DFT results

1. wurtzite cadmium telluride (10-10) [P6_3mc], d_slab = 7.9 Å: DFT-LDA (remark: doubtful: it includes the strain energy of another functional's geometry) surface energy 0.30 J/m²
2. Sn2GeSi [C2/m]: RPBE+D3 (remark: doubtful: it includes the strain energy of another functional's geometry) energy of formation 0.12 eV per atom
3. MgGeAs2 [I-42d]: DFT (PBE) energy of formation -0.27 eV per atom
4. Sn3Se2S2O2, sheet: HSE03 (remark: doubtful: it includes the strain energy of another functional's geometry) energy of mixing from Sn3Se4S2 and Sn3S2O4 as such sheets 27.10 meV/atom
5. InGaAlAs3 [P3m1], (11-20) surface, 8.3 Å film: HSE06@PBE theoretical band gap 1.78 eV
6. Hg3Zn3Se3Te2S [P31m]: PET-OMAD-S (machine-learned potential) volume 26.6 Å³ per atom
7. Ge2SSe [Pm], 2D sheet, 1-layer slab: rev-vdW-DF2 electron affinity 3.49 eV
8. PtPdSi2 (1 0 0) [Pmn2_1], d_slab = 5.3 Å: DFT (PBE) (remark: doubtful: it includes the strain energy of another functional's geometry) surface energy 1.45 J/m²
9. La3LuO6 [Cm], neutral La vacancy (site 3 of 3), relative to the pure elements, supercell of 30 atoms: DFT-LDA defect formation energy 12.77 eV
10. Ge2SiC (11-20) [P3m1], d_slab = 7.2 Å: PET-MAD-S 1.6 (machine-learned potential) surface energy 0.89 J/m²
11. Hf3TiC4 [Cmmm]: revTPSS (remark: doubtful: it includes the strain energy of another functional's geometry) energy of formation -1.06 eV per atom
12. cubic perovskite cesium cadmium fluoride: HSEsol theoretical widest gap near the Fermi level 5.250 eV, theoretical gap between filled and empty levels 5.250 eV
13. Cd2SSe (11-20) [P3m1], d_slab = 8.6 Å: revTPSS electron affinity 4.16 eV
14. NiMoP2 [P63/mmc], (10-10) surface, 5.8 Å film: DFT (PBE) work function 4.82 eV
15. Mg4GeSnO8 [P3m1], Zn replacing Mg (site 2 of 2), 1 in every 8 substituted: DFT (PBE) substitution energy 3.03 eV
16. WMoO6 [Pm]: r2SCAN meta-GGA (remark: doubtful) mean electron mass 0.86 electron masses
17. Zn3Cd2HgS6 [P1]: r2SCAN meta-GGA hole mass (harmonic mean over directions) 0.397 m_e, energy of mixing from ZnHgS2 and ZnCdS2 in the Cm structure 0.552 meV/atom
18. MgZnO2 (11-20) [R-3m], d_slab = 6.0 Å: PW91 electron affinity 3.53 eV
19. ScAlN2 [R3m], Si replacing N (next to 3 Al and 1 Sc), 1 in every 14 substituted: WC net spin moment of the cell 1 μB, largest spin moment on one atom 0.573 μB
20. SnCuS2 [P4mm], sheet, 2 layers: rev-vdW-DF2 (remark: doubtful) cleavage energy 0.58 J/m²
21. WGeSi [I4mm]: DFT-LDA (remark: doubtful: it includes the strain energy of another functional's geometry) energy of formation -0.16 eV per atom
22. SnCuO2 [P4mm], 2D sheet, 1-layer slab: DFT-LDA (remark: doubtful) density of states within about 0.2 eV of the Fermi level 0.258 states/eV per atom
23. Al3InGa2P3As3 [Cm]: PBEsol+D3(BJ) hole mass (harmonic mean over directions) 0.215 m_e
24. PdNiGeSi [P21], (001) surface, 11.1 Å film: r2SCAN meta-GGA surface energy 0.99 J/m²